Within PBEsol with a finer k-mesh on r2SCAN+rVV10 geometries, a short-circuited W(110)/Hf0.5Zr0.5O2(001)/W(110) capacitor with a polar Pca2_1 film (8 cation planes thick, ordered alloy, bcc W strained to fit the film, abrupt single-domain model, polarization counted from cubic fluorite, with Al in place of all the outermost cations and 1/2 O removed for each outermost cation at its top interface, at the top electrode) (remark: the same calculation in r2SCAN+rVV10 missed its lab check; includes any change in the interface's bonding) is found to have a change in electron barrier height on polarisation reversal (pointing away from the electrode minus towards it) of 0.73 eV.

Within PBEsol with a finer k-mesh on r2SCAN+rVV10 geometries, (001)-oriented polar orthorhombic Hf0.5Zr0.5O2 (space group Pca2_1) between short-circuited titanium-terminated TiN(111) electrodes (8 cation planes thick, ordered alloy, rock-salt TiN strained to fit the film, abrupt single-domain model, polarization counted from cubic fluorite, with 1/2 O removed and 1/2 F added for each outermost cation at its top interface, at the top electrode) (remark: the same calculation in r2SCAN+rVV10 missed its lab check; includes any change in the interface's bonding) is found to have a change in electron barrier height on polarisation reversal (pointing away from the electrode minus towards it) of 0.12 eV.

Within PBEsol with a finer k-mesh on r2SCAN+rVV10 geometries, a shorted capacitor of wurtzite Al0.67Sc0.33N (0001) between Pt(111) electrodes (8 cation planes thick, ordered alloy with zigzag chains of the rarer cation, fcc Pt strained to fit the film, abrupt single-domain model, with W in place of the metal of the electrode's first plane at its top interface, at the bottom electrode) (remark: the same calculation in r2SCAN+rVV10 missed its lab check; an electrode reconstructed; includes any change in the interface's bonding) is found to have a change in electron barrier height on polarisation reversal (pointing away from the electrode minus towards it) of -0.46 eV.

Within RPBE on r2SCAN+rVV10 geometries, a short-circuited Mo(110)/ZrO2(001)/Mo(110) capacitor with a polar Pca2_1 film (8 cation monolayers, bcc molybdenum epitaxially strained to the film, atomically sharp interfaces, single domain, P measured from cubic fluorite) (remark: the same calculation in r2SCAN+rVV10 missed its lab check; includes any change in the interface's bonding) is found to have a change in electron barrier height on polarisation reversal (pointing away from the electrode minus towards it) of 0.02 eV.

Within r2SCAN+rVV10, a short-circuited Re(0001)/HfO2(111)/Re(0001) capacitor with a polar Pca2_1 film (thickness 6 cation layers, hcp-Re strained to the film's in-plane lattice, single domain, abrupt interfaces, cubic fluorite as the polarization reference) (remark: this method missed its lab check; includes any change in the interface's bonding) is found to have a change in electron barrier height on polarisation reversal (pointing away from the electrode minus towards it) of -0.19 eV and an effective charge-screening length l_eff of -0.025 Å.

a short-circuited Pd(111)/ZrO2(001)/Pd(111) capacitor with a polar Pca2_1 film (8-cation-layer monodomain film, abrupt interfaces, face-centered cubic palladium strained to match, cubic fluorite as the polarization reference) was studied in TASK on r2SCAN+rVV10 geometries (remark: the same calculation in r2SCAN+rVV10 missed its lab check; the electrode is strained by up to 5.9%; includes any change in the interface's bonding), where its change in electron barrier height on polarisation reversal (pointing away from the electrode minus towards it) equals -0.70 eV.

a short-circuited Mo(110)/HfO2(001)/Mo(110) capacitor with a polar Pca2_1 film (8 cation planes thick, bcc Mo strained to fit the film, abrupt single-domain model, polarization counted from cubic fluorite, with 1/2 O removed for each outermost cation at its top interface, at the bottom electrode) was studied in LDA on r2SCAN+rVV10 geometries (remark: the same calculation in r2SCAN+rVV10 missed its lab check; includes any change in the interface's bonding), where its change in electron barrier height on polarisation reversal (pointing away from the electrode minus towards it) equals -0.70 eV.

a shorted Hf0.5Zr0.5O2-based FeCAP (Pca21 phase, (111) orientation) with Pt(111) electrodes (6 cation planes thick, ordered alloy, fcc Pt strained to fit the film, abrupt single-domain model, polarization counted from cubic fluorite, with W in place of all the outermost cations and 1 O added for each outermost cation at its top interface, at the top electrode) was studied in PBEsol with a finer k-mesh on r2SCAN+rVV10 geometries (remark: the same calculation in r2SCAN+rVV10 missed its lab check; an electrode reconstructed; sensitive to spin; includes any change in the interface's bonding), where its change in electron barrier height on polarisation reversal (pointing away from the electrode minus towards it) equals 0.33 eV.